Q: What does SCAN give for Al5InSb2As4 in Pmm2?
A: The effective mass of electrons is 0.16 mₑ.

Task: estimate the PBEsol result for CdZn2Mg3S3Se3 in P31m.
Answer: hole conductivity effective mass (directional harmonic mean) 0.340 mₑ

Q: What does PET-OMat-S (machine-learned potential) give for InBP2 in P-3m1?
A: The volume per atom is 18.0 Å3/atom.

Task: estimate the rev-vdW-DF2 result for Mo3WS8 in Imm2 (+2% biaxial strain in the (010) plane, other dimensions held).
Answer: computed minimum vertical band gap 1.255 eV